Simulation summary

am-InGaZnO<sub>4</sub>, In atom (neighbours O at 2.08, 2.10, 2.16, 2.20 and 2.25 Å; nearest metal Ga at 2.92 Å; 5.0 Å from the defect) at an O vacancy (charge +1; the missing O was bonded to 3 In; nearest metals In at 1.9 Å, In at 2.0 Å, In at 2.2 Å, Zn at 3.1 Å and In at 3.2 Å) | r2SCAN (remark: a learned potential made the glass; it may ionize in a larger cell; this form is never the stable one in HSE06) | s-like net spin within the atom's PAW radius 0.005 electrons | l = 1 projected spin population in the atom's PAW augmentation sphere 0.002 electrons | net spin of d character in the atom's projector augmented-wave sphere 0.000 electrons
amorphous 2:1:2 indium-gallium-zinc oxide, O atom (neighbours Zn at 2.01 Å (which has 4 O), In at 2.13 Å (4 O), In at 2.17 Å (5 O), Zn at 2.24 Å (5 O); 3.65 Å from the defect) at an O vacancy (charge +1; the missing O was bonded to 3 In; nearest metals In at 2.1 Å, In at 2.2 Å, In at 2.6 Å, In at 3.3 Å and Zn at 3.5 Å) | HSE06 on r²SCAN geometries (remark: a learned potential made the glass; this form is never the stable one in HSE06) | s-like net spin within the atom's PAW radius 0.004 electrons | l = 1 projected spin population in the atom's PAW augmentation sphere 0.052 electrons
amorphous In-Ga oxide (In:Ga = 1:1), O atom (neighbours Ga at 1.84 Å (which has 4 O), In at 2.16 Å (3 O), In at 2.17 Å (5 O); 3.11 Å from the defect) at interstitial H (charge 0; as a hydroxyl; nearest metals Ga at 2.4 Å, Ga at 2.6 Å, In at 2.7 Å, In at 2.8 Å and Ga at 2.8 Å) | LAK on r²SCAN geometries (remark: a learned potential made the glass; this form is never the stable one in HSE06) | s-like net spin within the atom's PAW radius 0.005 electrons | l = 1 projected spin population in the atom's PAW augmentation sphere 0.063 electrons
amorphous In-Ga-Zn oxide (In:Ga:Zn = 4:1:1), H atom (neighbours In at 1.86 Å (which has 5 O), In at 1.90 Å (5 O); nearest O at 2.35 and 2.46 Å) at an O vacancy holding one H (charge 0; as H on metal; the missing O was bonded to 3 In and 1 Ga; nearest metals In at 1.8 Å, In at 1.9 Å, In at 2.5 Å, In at 3.3 Å and In at 3.4 Å) | HSE06 on r²SCAN geometries (remark: a learned potential made the glass; it may ionize in a larger cell; this form is never the stable one in HSE06) | s-like net spin within the atom's PAW radius 0.004 electrons
amorphous GaZnO_x (Ga/Zn = 5/1), H atom (neighbours Ga at 1.59 Å (which has 3 O), Ga at 1.86 Å (3 O); nearest O at 2.35 and 2.47 Å) at an O vacancy holding one H (charge 0; as H on metal; the missing O was bonded to 3 Ga; nearest metals Ga at 1.8 Å, Ga at 1.9 Å, Ga at 2.3 Å, Ga at 2.9 Å and Ga at 3.3 Å) | r2SCAN (remark: a learned potential made the glass; this form is never the stable one in HSE06) | s-like net spin within the atom's PAW radius 0.000 electrons
amorphous GaZnO_x (Ga/Zn = 1/1), Ga atom (neighbours O at 1.83, 1.86, 1.86 and 1.87 Å; nearest metal Zn at 2.90 Å; 2.58 Å from the defect) at interstitial H (charge 0; as H on metal; nearest metals Zn at 1.7 Å, Zn at 2.4 Å, Ga at 2.6 Å, Zn at 2.9 Å and Ga at 3.0 Å) | LAK on r²SCAN geometries (remark: a learned potential made the glass; this form is never the stable one in HSE06) | s-like net spin within the atom's PAW radius -0.001 electrons | l = 1 projected spin population in the atom's PAW augmentation sphere -0.002 electrons | net spin of d character in the atom's projector augmented-wave sphere 0.000 electrons
amorphous In-Ga-Zn oxide (In:Ga:Zn = 5:1:6), O atom (neighbours Zn at 2.12 Å (which has 5 O), In at 2.13 Å (4 O), In at 2.15 Å (4 O); 2.11 Å from the defect) at an O vacancy (charge +1; the missing O was bonded to 2 In and 2 Zn; nearest metals Zn at 2.0 Å, In at 2.0 Å, In at 2.1 Å, Zn at 2.2 Å and Zn at 3.1 Å) | LAK on r²SCAN geometries (remark: a learned potential made the glass; it may ionize in a larger cell; this form is never the stable one in HSE06) | s-like net spin within the atom's PAW radius 0.006 electrons | l = 1 projected spin population in the atom's PAW augmentation sphere 0.070 electrons
amorphous GaZnO_x (Ga/Zn = 1/2), Ga atom (neighbours O at 1.89, 1.93 and 2.00 Å; nearest metal Zn at 3.09 Å; 2.67 Å from the defect) with the most spin in its sphere at an O vacancy holding one H (charge 0; as H on metal; the missing O was bonded to 1 Ga and 3 Zn; nearest metals Zn at 1.7 Å, Zn at 1.9 Å, Zn at 2.3 Å, Ga at 2.7 Å and Zn at 3.3 Å) | LAK on r²SCAN geometries (remark: a learned potential made the glass; this form is never the stable one in HSE06) | s-like net spin within the atom's PAW radius 0.117 electrons | l = 1 projected spin population in the atom's PAW augmentation sphere 0.058 electrons | net spin of d character in the atom's projector augmented-wave sphere 0.010 electrons
amorphous 5:1:3 indium-gallium-zinc oxide, O atom (neighbours In at 2.11 Å (which has 5 O), In at 2.14 Å (6 O), In at 2.15 Å (4 O), In at 2.17 Å (5 O); 2.64 Å from the defect) at an O vacancy (charge +1; the missing O was bonded to 4 In; nearest metals In at 2.0 Å, In at 2.4 Å, In at 2.6 Å, In at 2.6 Å and Zn at 3.3 Å) | LAK on r²SCAN geometries (remark: a learned potential made the glass; it may ionize in a larger cell) | s-like net spin within the atom's PAW radius 0.009 electrons | l = 1 projected spin population in the atom's PAW augmentation sphere 0.052 electrons
amorphous 1:3:6 indium-gallium-zinc oxide, O atom (neighbours Zn at 1.90 Å (which has 4 O), Zn at 1.92 Å (4 O), Zn at 1.92 Å (3 O), Zn at 2.08 Å (3 O); 2.48 Å from the defect) with the most spin in its sphere at an O vacancy holding two H (charge +1; as two H on metals; the missing O was bonded to 4 Zn; nearest metals Zn at 1.8 Å, Zn at 2.1 Å, Zn at 2.5 Å, Zn at 2.8 Å and Ga at 3.4 Å) | r2SCAN (remark: a learned potential made the glass; the structure isn't a minimum in HSE06; this form is never the stable one in HSE06) | s-like net spin within the atom's PAW radius 0.003 electrons | l = 1 projected spin population in the atom's PAW augmentation sphere 0.184 electrons
amorphous In-Ga-Zn oxide (In:Ga:Zn = 4:2:3), O atom (neighbours Ga at 1.81 Å (which has 3 O), In at 2.05 Å (6 O), In at 2.11 Å (5 O); 2.64 Å from the defect) at an O vacancy (charge +1; the missing O was bonded to 1 In, 1 Ga and 1 Zn; nearest metals Ga at 1.7 Å, Zn at 1.9 Å, In at 2.1 Å, In at 3.2 Å and Ga at 3.3 Å) | LAK on r²SCAN geometries (remark: a learned potential made the glass; this form is never the stable one in HSE06) | s-like net spin within the atom's PAW radius 0.005 electrons | l = 1 projected spin population in the atom's PAW augmentation sphere 0.074 electrons
amorphous 1:4:1 indium-gallium-zinc oxide, In atom (neighbours O at 2.06, 2.12, 2.16, 2.18 and 2.24 Å; nearest metal Zn at 2.92 Å; 4.49 Å from the defect) at interstitial H (charge 0; as a hydroxyl; nearest metals Ga at 2.1 Å, Ga at 2.4 Å, Zn at 2.4 Å, Ga at 2.6 Å and Ga at 3.3 Å) | LAK on r²SCAN geometries (remark: a learned potential made the glass; it may ionize in a larger cell; this form is never the stable one in HSE06) | s-like net spin within the atom's PAW radius 0.001 electrons | l = 1 projected spin population in the atom's PAW augmentation sphere 0.000 electrons | net spin of d character in the atom's projector augmented-wave sphere 0.000 electrons